CrMoO6Ti (space group P42nm) by r2SCAN+U => rms displacement along one axis at 0 K (Cr) 0.035 Å, rms displacement along one axis at 0 K (Ti) 0.043 Å, rms displacement along one axis at 0 K (Mo) 0.033 Å, rms displacement along one axis at 0 K (O) 0.053 Å
NV8 (space group P42/mnm) by DFT-r2SCAN => rms displacement along one axis at 0 K (V) 0.040 Å, rms displacement along one axis at 0 K (N) 0.050 Å
MnO6PdY2 (space group P21/c) by r2SCAN+U => rms displacement along one axis at 0 K (Y) 0.036 Å, rms displacement along one axis at 0 K (Mn) 0.035 Å, rms displacement along one axis at 0 K (Pd) 0.032 Å, rms displacement along one axis at 0 K (O) 0.056 Å
AsOSrZn (space group P-3m1) by DFT-r2SCAN => rms displacement along one axis at 0 K (Sr) 0.040 Å, rms displacement along one axis at 0 K (Zn) 0.045 Å, rms displacement along one axis at 0 K (As) 0.041 Å, rms displacement along one axis at 0 K (O) 0.059 Å
Bi2CaMgSr (space group Cmc21) by r2SCAN+rVV10 => rms displacement along one axis at 0 K (Sr) 0.050 Å, rms displacement along one axis at 0 K (Ca) 0.055 Å, rms displacement along one axis at 0 K (Mg) 0.062 Å, rms displacement along one axis at 0 K (Bi) 0.037 Å
BaCuGdSe3 (space group Cmcm) by r2SCAN+rVV10 => rms displacement along one axis at 0 K (Ba) 0.041 Å, rms displacement along one axis at 0 K (Gd) 0.035 Å, rms displacement along one axis at 0 K (Cu) 0.053 Å, rms displacement along one axis at 0 K (Se) 0.042 Å
Tm2Sn2O7 (space group Fd-3m) by DFT-r2SCAN => rms displacement along one axis at 0 K (Tm) 0.033 Å, rms displacement along one axis at 0 K (Sn) 0.028 Å, rms displacement along one axis at 0 K (O) 0.054 Å
Suzuki-type Cl8Li6Mg by DFT-r2SCAN => rms displacement along one axis at 0 K (Li) 0.107 Å, rms displacement along one axis at 0 K (Mg) 0.060 Å, rms displacement along one axis at 0 K (Cl) 0.059 Å